Within r²SCAN on HSE06 geometries, Cu at an interstitial site paired with Sc at the Hf position in monoclinic hafnia (charge +1, spin 1/2, about C1 symmetry, nucleus: Hf with 7 O at 2.04 to 2.27 Å, 3.76 Å from the atom with the most spin) (remark: hardly checked against measurements for such a metal; the isotropic part lacks core polarization) is found to have an A$_{iso}$(¹⁷⁷Hf) of 2.68 MHz and a ¹⁷⁷Hf dipolar HFC A$_{dip}$ (A∥ = A$_{iso}$ + 2A_dip) of 0.80 MHz. Within HISS + transition-state theory with a kT/h prefactor, a Ga dangling bond (backed by three As) near the interface of Al2O3 on In0.5Ga0.5As(110) (1.2 Å into the In0.5Ga0.5As from interface 1, the upper (110) face of In0.5Ga0.5As against Al2O3, total charge 0, reaction: Ga-H + H′2 → Ga-H′ + HH′) (remark: one path at one site in one model; not checked against measurements) is found to have a log10 of the ZPE-corrected forward rate constant in s⁻¹ at 125 °C of 2.4, a log10 of the ZPE-corrected forward rate constant in s⁻¹ at 400 °C of 6.9, a common logarithm of the zero-point-corrected back-reaction rate in s⁻¹ at 125 °C of -3.3 and a common logarithm of the zero-point-corrected back-reaction rate in s⁻¹ at 400 °C of 3.5. Within harmonic transition-state theory on RPBE//rev-vdW-DF2, the reaction AlH3(N(CH3)3)* → AlH3* + N(CH3)3* on Al/Ir-terminated IrAl(110) precovered with 6.8 Cl per nm² (1.02 nm² cell) (remark: it may split as it lands; may be too fast, as any rise to the separated fragments isn't counted) is found to have a log₁₀ of the forward rate constant k$_{f}$ (s⁻¹) at 200 °C of 11.2, a log₁₀ of the forward rate constant k$_{f}$ (s⁻¹) at 300 °C of 11.7 and a log₁₀ of the forward rate constant k$_{f}$ (s⁻¹) at 400 °C of 12.2. An O atom (bonded to 1 In and 2 Ga; 3.01 Å from the defect) at interstitial H (charge +1; as a hydroxyl; nearest metals Ga at 2.4 Å, In at 2.6 Å, In at 2.7 Å, In at 3.0 Å and Ga at 3.1 Å) in amorphous InGaO_x (In/Ga = 1/2) was studied in r2SCAN (remark: not checked against measurements; a learned potential made the glass; without the cell's charged background, about 0.2 eV higher per unit of positive charge; with the core hole its sign may differ), where its initial-state O 1s core-level shift (CLS) from the mean O binding energy in the defect-free film equals 0.22 eV and its initial-state ΔBE(O 1s) vs. the same atom without the defect equals 0.06 eV. Pd diffusion via vacancies in titanium disilicide (TiSi$_{2}$) [Cmcm] (on Ti's site, paired with a vacancy of Ti, axes a < c < b) was studied in r2SCAN (remark: this method missed its lab check), where its extrinsic diffusion activation energy (fixed vacancy concentration) equals 4.00 eV. Within r²SCAN + harmonic transition-state theory, V_O near the a-Al$_{2}$O$_{3}$/a-SiO$_{2}$ interface (5.2 Å into the amorphous Al2O3 from interface 1, total charge +2, reaction: H in the O vacancy + H on a nearby anion → the vacancy + H2) (remark: one path at one site in one model; an end point may not be fully relaxed; may include a change elsewhere in the stack; only H's modes are counted, with one too many at the saddle; no tunnelling; not checked against measurements) is found to have a hydrogen/deuterium rate ratio of the forward reaction at 125 °C of 1.2, a hydrogen/deuterium rate ratio of the forward reaction at 400 °C of 1.1, a hydrogen-to-deuterium isotope effect on the backward reaction rate at 125 °C of 1.1 and a hydrogen-to-deuterium isotope effect on the backward reaction rate at 400 °C of 1.2. Within HISS, an O vacancy near the interface of monoclinic HfO2(001) on amorphous SiO2 (0.8 Å into the monoclinic HfO2 from interface 2, at a site bonded to 2 Hf) (remark: one site in one model; a lower state of another sort isn't counted; the same calculation in HSE06 missed its lab check) is found to have a U_eff = E(q+1) + E(q−1) − 2E(q) at q = +1 of 0.63 eV. Within RPBE, one Au adatom on the Cu(111) surface biaxially compressed by 1.5% (remark: the same calculation in r2SCAN+rVV10 missed its lab check on metal adatoms) is found to have an adsorption energy relative to the free atom (negative = bound) of -2.383 eV. A Cl atom (bonded to 3 W of the surface; one of 2 alike) of the adsorbed product of the step TiCl3* → TiCl2* + Cl* (earlier: TiCl4 dissociates at its bond to Cl) on bare W(110) (coverage 0.88 per nm²) was studied in r²SCAN+rVV10 (remark: the product may have lower forms), where its min. Cl-W bond length (to surface) equals 2.48 Å, its longest Cl–W bond length to the surface equals 2.60 Å and its z − z(top heavy atom of the adsorbate-free surface) equals 1.9 Å. Mg at the Si position paired with B at the C position in 4H-silicon carbide (on the hexagonal site of Si and the quasi-cubic site of C, net spin 2 μB at charge +1 and 1 μB at charge 0, in a metastable form at charge +1) was studied in HSE06 (remark: one charge is never the lowest (negative U); such values missed their lab check), where its Franck–Condon energy E$_{FC}$ in final charge state +1, from the ground-state geometry of initial charge state 0 equals 0.28 eV, its S$_{HR}$ in charge state +1, from the geometry of charge state 0 equals 4.3, its 1D effective phonon energy ħΩ, charge +1, +1/0 CCD equals 53 meV, its Franck–Condon energy E$_{FC}$ in final charge state 0, from the ground-state geometry of initial charge state +1 equals 0.32 eV, its S$_{HR}$ in charge state 0, from the geometry of charge state +1 equals 4.6 and its 1D effective phonon energy ħΩ, charge 0, +1/0 CCD equals 60 meV. Within LDA, Hf$_{0.25}$Zr$_{0.75}$O$_{2}$:Sr (Pca2₁, 6.25% cation-site substitution, 3.12% of O sites vacant for charge balance) (stress-free, one quasi-random Zr23Hf7Sr2O62 cell) (remark: not checked against measurements) is found to have a mean electronic dielectric constant of 5.28. Within LC-ωPBE-D3(BJ)/SMD//B3LYP-D4, the aqueous reaction Si(CH$_{3}$)(OH)$_{2}$-OH + H2O (Si–O cleavage, low-k organosilicate cluster model) (3 further explicit waters, in pure water, associative path) (remark: this method missed its lab check) is found to have a Gibbs energy of activation at 25 °C taken as the largest increase from the reactants or any preceding minimum of 116.1 kJ mol⁻¹ and a log10(k$_{Eyring}$/s⁻¹) per bond at 25 °C in pure water of -7.6.